compound; case; method; remark; BDE(0 K) [eV]
removal of one bromine atom from an isolated SiHBr3 molecule to leave SiHBr2; -; ωB97M-V//ωB97X-D3(BJ); not checked against measurements; 3.86
removal of one chlorine atom from an isolated SnCl3(NC4H8) molecule to leave SnCl2(NC4H8); ligand: pyrrolidino; PBE0-D3(BJ)//ωB97X-D3(BJ); not checked against measurements; 3.07
removal of one fluorine atom from an isolated HOF molecule to leave OH; -; B2GP-PLYP-D3(BJ)//ωB97X-D3(BJ); not checked against measurements; 1.85
removal of NC4H8 from gaseous GeCl3(NC4H8) to leave GeCl3; ligand: pyrrolidino; r²SCAN-D4//ωB97X-D3(BJ); not checked against measurements; 2.72
gas-phase dissociation InMe2(OH) → InMe2 + OH; -; PBE0-D3(BJ)//ωB97X-D3(BJ); not checked against measurements; 3.83
the gas-phase dissociation CF3OH → CF3 + OH; parent molecule: trifluoromethanol; PBE0-D3(BJ)//ωB97X-D3(BJ); not checked against measurements; 4.71
the gas-phase dissociation InMe3(C2H4) → InMe2(C2H4) + CH3; -; PBE0-D3(BJ)//ωB97X-D3(BJ); not checked against measurements; 2.48
gas-phase VCl homolysis to V and Cl; -; PBE0-D3(BJ)//ωB97X-D3(BJ); "not checked against measurements; a ground state's spin is unsure"; 4.68
removal of SH from gaseous AlH2(SH) to leave AlH2; -; CCSD(T)//ωB97X-D3(BJ); not checked against measurements; 4.13
removal of OH from gaseous ZrF(OH)2 to leave ZrF(OH); -; PBE0-D3(BJ)//ωB97X-D3(BJ); "not checked against measurements; a ground state's spin is unsure"; 5.57
gas-phase dissociation TaCl5(SMe2) → TaCl4(SMe2) + Cl; -; B2GP-PLYP-D3(BJ)//ωB97X-D3(BJ); not checked against measurements; 3.73
gas-phase dissociation WCl5(NEtMe) → WCl4(NEtMe) + Cl; -; ωB97M-V//ωB97X-D3(BJ); "not checked against measurements; far from the other functionals"; 1.96
the gas-phase dissociation Se(NEtMe)(OH) → Se(OH) + NEtMe; -; r²SCAN-D4//ωB97X-D3(BJ); not checked against measurements; 2.05
gas-phase dissociation nPr → C2H4 + CH3; parent molecule: propyl radical; PBE0-D3(BJ)//ωB97X-D3(BJ); not checked against measurements; 1.18
removal of one chlorine atom from an isolated InCl3 molecule to leave InCl2; -; PBE0-D3(BJ)//ωB97X-D3(BJ); not checked against measurements; 3.59
removal of NH3 from gaseous Pt(CO)3(NH3) to leave Pt(CO)3; -; B2GP-PLYP-D3(BJ)//ωB97X-D3(BJ); not checked against measurements; 0.28
the gas-phase dissociation RuCl2(NH2) → RuCl(NH2) + Cl; -; CCSD(T)//ωB97X-D3(BJ); not checked against measurements; 3.06
the gas-phase dissociation HfH2F → HfHF + H; -; B2GP-PLYP-D3(BJ)//ωB97X-D3(BJ); "not checked against measurements; a structure keeps a stray imaginary mode"; 3.20
gas-phase dissociation Ru(CO)3(CNMe) → Ru(CO)2(CNMe) + CO; CNMe: methyl isocyanide; r²SCAN-D4//ωB97X-D3(BJ); not checked against measurements; 2.03
gas-phase dissociation Rh(allyl)(CO)2 → Rh(CO)2 + allyl; -; PBE0-D3(BJ)//ωB97X-D3(BJ); not checked against measurements; 3.17
removal of NH2 from gaseous WCl2(NH2) to leave WCl2; -; PBE0-D3(BJ)//ωB97X-D3(BJ); "not checked against measurements; a ground state's spin is unsure"; 4.23
removal of CF3 from gaseous In(CF3)3 to leave In(CF3)2; -; B2GP-PLYP-D3(BJ)//ωB97X-D3(BJ); not checked against measurements; 2.38
gas-phase dissociation LaHEt2 → LaEt2 + H; -; PBE0-D3(BJ)//ωB97X-D3(BJ); not checked against measurements; 2.88
the gas-phase dissociation IrI(CO)2 → IrI(CO) + CO; -; B2GP-PLYP-D3(BJ)//ωB97X-D3(BJ); "not checked against measurements; includes a large, rough spin-orbit shift; a ground state's spin is unsure"; 2.82